Computed values

At the HSE06 level, the B$_\text{N}$–N$_\text{B}$ pair in h-boron nitride (P6$_3$/mmc) (at the measured lattice, charge -1, spin 1/2, about C1 symmetry, nucleus: N with 3 B at 1.43 to 1.47 Å, 2.6 Å from the atom with the most spin) (remark: this charge is never the stable one) shows a principal ¹⁴N hyperfine value (smallest in size) of -3.11 MHz, a principal ¹⁴N hyperfine value (middle in size) of -3.62 MHz, a principal ¹⁴N hyperfine value (largest in size) of -4.76 MHz and a core-polarization part of the isotropic ¹⁴N hyperfine coupling of 0.90 MHz.

According to HSE06, the Si$_\text{Al}$–Zn$_\text{Al}$ pair in AlN (aluminum nitride) (charge +1, spin 1/2, about C1 symmetry, nucleus: N with 3 Al at 1.90 to 1.91 Å and 1 Zn at 2.22 Å, with the most spin) has a principal ¹⁴N hyperfine value (smallest in size) of -11.7 MHz, a principal ¹⁴N hyperfine value (middle in size) of -11.8 MHz, a principal ¹⁴N hyperfine value (largest in size) of 76.8 MHz and a core-polarization part of the isotropic ¹⁴N hyperfine coupling of -29.5 MHz.

At the HSE06 level, the N$_\text{O}$–N$_\text{O}$ pair in cubic yttria (Ia$\bar{3}$) (charge +3, spin 1/2, about C1 symmetry, nucleus: N with 1 N at 1.18 Å and 3 Y at 2.42 to 2.95 Å, part of the defect and with the most spin) shows a principal ¹⁴N hyperfine value (smallest in size) of -15.0 MHz, a principal ¹⁴N hyperfine value (middle in size) of -15.7 MHz, a principal ¹⁴N hyperfine value (largest in size) of 56.5 MHz and a core-polarization part of the isotropic ¹⁴N hyperfine coupling of -23.0 MHz.

According to HSE06, the point defect Ir$_\text{Ga}$ in GaN (gallium nitride) (charge +1, spin 1/2, about Cs symmetry, nucleus: N with 1 Ir at 1.97 Å and 3 Ga at 1.98 to 1.99 Å, 1.97 Å from the atom with the most spin) has a principal ¹⁴N hyperfine value (smallest in size) of -1.69 MHz, a principal ¹⁴N hyperfine value (middle in size) of -3.46 MHz, a principal ¹⁴N hyperfine value (largest in size) of 6.47 MHz and a core-polarization part of the isotropic ¹⁴N hyperfine coupling of -2.21 MHz.

According to HSE06, Tc on Si's site in β-Si3N4 (P63/m) (charge 0, spin 1/2, about Cs symmetry, nucleus: N with 2 Si at 1.70 to 1.71 Å and 1 Tc at 1.90 Å, 1.9 Å from the atom with the most spin, mean of 2 alike) has a principal ¹⁴N hyperfine value (smallest in size) of -4.51 MHz, a principal ¹⁴N hyperfine value (middle in size) of -4.66 MHz, a principal ¹⁴N hyperfine value (largest in size) of 10.9 MHz and a core-polarization part of the isotropic ¹⁴N hyperfine coupling of -4.30 MHz.

According to HSE06, the N$_\text{O}$–N$_\text{O}$ pair in sinoite (disilicon dinitride oxide) (charge -1, spin 1/2, about Cs symmetry, nucleus: N with 3 Si at 1.72 to 1.73 Å, 2.65 Å from the atom with the most spin, mean of 2 alike) (remark: this charge is never the stable one) has a principal ¹⁴N hyperfine value (smallest in size) of 5.76 MHz, a principal ¹⁴N hyperfine value (middle in size) of 5.85 MHz, a principal ¹⁴N hyperfine value (largest in size) of 14.4 MHz and a core-polarization part of the isotropic ¹⁴N hyperfine coupling of -2.60 MHz.

According to HSE06, N on O's site next to a vacancy of In in bixbyite In2O3 (Ia-3) (charge +1, spin 1/2, on the In site with 6 O at a mean 2.19 Å, about C1 symmetry, nucleus: N with 2 O at 1.36 to 1.37 Å, part of the defect and with the most spin) (remark: this charge is never the stable one) has a principal ¹⁴N hyperfine value (smallest in size) of 2.82 MHz, a principal ¹⁴N hyperfine value (middle in size) of 4.60 MHz, a principal ¹⁴N hyperfine value (largest in size) of 133 MHz and a core-polarization part of the isotropic ¹⁴N hyperfine coupling of -42.5 MHz.

According to HSE06, Ti on Hf's site next to interstitial N in monoclinic HfO2 (P21/c) (charge 0, spin 1/2, about C1 symmetry, nucleus: N with 1 O at 1.32 Å, 1 Ti at 2.04 Å and 2 Hf at 2.24 to 2.45 Å, part of the defect and with the most spin) (remark: this charge is never the stable one) has a principal ¹⁴N hyperfine value (smallest in size) of -8.92 MHz, a principal ¹⁴N hyperfine value (middle in size) of -13.8 MHz, a principal ¹⁴N hyperfine value (largest in size) of 75.5 MHz and a core-polarization part of the isotropic ¹⁴N hyperfine coupling of -29.9 MHz.